Simulation summary

Task: estimate the r2SCAN+rVV10 result for a C atom (in C2H6Al; bonded to 3 H and Al) of the adsorbed product of the step AlHMe2 → AlMe2* + H* on clean W(110) (surface concentration Γ = 0.88 nm⁻²) (remark: the product may have lower forms).
Answer: C-H bond distance 1.09 Å, C-Al bond distance 1.95 Å and vertical offset Δz from the highest non-H atom of the pre-adsorption surface 3.9 Å

Task: estimate the r2SCAN+rVV10 result for a C atom (in C2H7O2Si; bonded to 3 H and Si) of the adsorbed product of the step O-SiMe(OMe)2* + H2O → O-SiMe(OH)(OMe)* + MeOH (earlier: SiMe(OMe)3 binds at O-H and loses OMe as MeOH) on amorphous SiO2 surface at a coverage of 4.1 OH per nm² (surface concentration Γ = 0.69 nm⁻²) (remark: one small patch, and a learned potential made the glass; the surface is metastable, as it has a lower form; the product may have lower forms).
Answer: C-H bond distance 1.09 Å, C-Si bond distance 1.84 Å and vertical offset Δz from the highest non-H atom of the pre-adsorption surface 2.2 Å

Task: estimate the r2SCAN+rVV10 result for a C atom (in C4HF6; bonded to H, F and 2 C) of reacted hexafluorobutadiene (turned into C4HF6 (with H from the slab, on Hf and O)) on monoclinic HfO2(001) hydroxylated to 7.6 bridged OH groups/nm² (surface concentration Γ = 0.95 nm⁻²) (remark: other products may be lower).
Answer: C-H bond distance 1.09 Å, C-F bond distance 1.45 Å, length of the shortest carbon–carbon bond 1.46 Å, largest bond length d(C–C) 1.53 Å and vertical offset Δz from the highest non-H atom of the pre-adsorption surface 1.6 Å

Q: What does r2SCAN+rVV10 give for a C atom (in C4H10AlO4; bonded to 3 H and O) of the adsorbed product of the step O-AlMe(OiPr)* + O3 → O-Al(OiPr)(OOOMe)* (earlier: AlMe2(OiPr) monomer binds at O-H and loses Me as CH4) on hydroxyl-terminated α-Al2O3(0001) at a bridging OH coverage of 15.3 nm⁻² (surface concentration Γ = 0.73 nm⁻²) (remark: the product may have lower forms)?
A: The C-H bond distance is 1.09 Å, the C-O bond distance is 1.42 Å and the vertical offset Δz from the highest non-H atom of the pre-adsorption surface is 3.9 Å.

Task: estimate the r2SCAN+rVV10 result for a C atom (in C8H10O2Ru; bonded to 2 H, C and Ru; one of 2 alike) of the adsorbed product of the step Ru(dmbd)(CO)3 → Ru(dmbd)(CO)2* + CO* (dmbd = 2,3-dimethylbutadiene) on Pt(111)-(2×2) with 0.25 ML of O in fcc sites (surface concentration Γ = 0.94 nm⁻²) (remark: the program warned about the relaxation's electronic state; the product may have lower forms).
Answer: C-H bond distance 1.08 Å, C-C bond distance 1.43 Å, C-Ru bond distance 2.18 Å and vertical offset Δz from the highest non-H atom of the pre-adsorption surface 3.2 Å

Task: estimate the r2SCAN+rVV10 result for a C atom (in CH3; bonded to 3 H, and to 3 Cu of the surface) of reacted CdMe2 (split into CH3Cd (on Cu) and CH3 (on Cu)) on clean Cu(111) (surface concentration Γ = 1.14 nm⁻²) (remark: other products may be lower).
Answer: C-H bond distance 1.10 Å, distance from C to the nearest surface Cu atom 2.19 Å, maximum C–Cu bond distance to the substrate 2.22 Å and vertical offset Δz from the highest non-H atom of the pre-adsorption surface 1.7 Å

Task: estimate the r2SCAN+rVV10 result for a C atom (bonded to H and 2 C; one of 4 alike) of intact adsorbed benzene on clean Ge(100)-p(2×2) surface with asymmetric dimers (surface concentration Γ = 0.78 nm⁻²).
Answer: C-H bond distance 1.08 Å, length of the shortest carbon–carbon bond 1.34 Å, largest bond length d(C–C) 1.48 Å and vertical offset Δz from the highest non-H atom of the pre-adsorption surface 2.0 Å

Q: What does r2SCAN+rVV10 give for a C atom (bonded to 3 H, and to Ir of the surface) of intact adsorbed CH3 on Ir(111)-(2×2) with 0.25 ML of O in fcc sites (surface concentration Γ = 0.98 nm⁻²)?
A: The C-H bond distance is 1.09 Å, the C–Ir bond length to the surface is 2.10 Å and the vertical offset Δz from the highest non-H atom of the pre-adsorption surface is 0.9 Å.